DFT results

According to r²SCAN+rVV10, the reaction O-AlEt2* + H2O → O-AlEt(OH)* + C2H6 (co-reactant's ligand exchange; following O-H* + AlEt3 → O-AlEt2* + C2H6; the grafted Al is bonded to one O and one OH of the surface) on hydroxylated monoclinic-phase HfO2(-111) at 2.3 terminal plus 2.3 bridging OH per nm² (A_cell = 1.31 nm²) (remark: charges from the smooth valence density) has a Bader charge of the reacting Al atom at the transition state of 2.38 e, a Bader charge of the reacting C atom at the transition state of -0.56 e, a Bader charge of the reacting O atom at the transition state of -1.25 e and a Bader charge of the reacting H atom at the transition state of 0.43 e.
At the r²SCAN+rVV10 level, the reaction O-Al(OMe)2* + H2O → O-Al(OH)(OMe)* + MeOH (co-reactant's ligand exchange; following O-H* + Al(OMe)3 → O-Al(OMe)2* + MeOH; the grafted Al is bonded to one O and two OH of the surface) on hydroxylated Al2O3(0001) of the α phase, with 15.3 bridging OH groups per nm² (A_cell = 1.37 nm²) (remark: charges from the smooth valence density) shows a Bader charge of the reacting Al atom at the transition state of 2.51 e and a Bader charge of the reacting H atom at the transition state of 0.64 e.